compound	space group	system	functional	remark	result
CuTi<sub>2</sub>As<sub>3</sub>	P-4m2	-	PET-OMat-S (machine-learned potential)	without LO-TO splitting	top optical phonon 260 cm⁻¹
brownmillerite Sr2In2O5	Ima2	-1% uniaxial strain along [001]	r2SCAN	-	lowest optical phonon at the zone centre (negative if imaginary) 74.04 cm⁻¹; mean electronic relative permittivity 3.858; long-wavelength refractive index (mean over directions) 1.964
Cd<sub>3</sub>Se<sub>2</sub>Te	P3m1	-	PBEsol+D3	-	energy of formation -0.4 eV per atom
MgSc2Ni	P4/mmm	-	PBEsol	-	elastic Debye temperature 354.7 K
CrAs<sub>2</sub> (chromium diarsenide)	C2/m	+1.5% [001] uniaxial strain	PET-OMat-S (machine-learned potential)	-	lowest optical phonon at the zone centre (negative if imaginary) 118.3 cm⁻¹
GaB<sub>4</sub>As<sub>3</sub>PSb	P1	-1.6% [100] uniaxial strain	PBEsol	without LO-TO splitting	top optical phonon 705 cm⁻¹
CsSrGaCl<sub>6</sub>	P312	-	MACE-MPA-0+D3(BJ) (machine-learned potential)	-	elastic constant C44 7.55 GPa; Poisson's ratio (Hill average) 0.348; longitudinal speed of sound in a polycrystal 2.847 km/s; transverse speed of sound in a polycrystal 1.376 km/s; elastic Debye temperature 141.1 K
ordered In<sub>0.2</sub>Ga<sub>0.8</sub>N	Imm2	-	r2SCAN	without LO-TO splitting	top optical phonon 690 cm⁻¹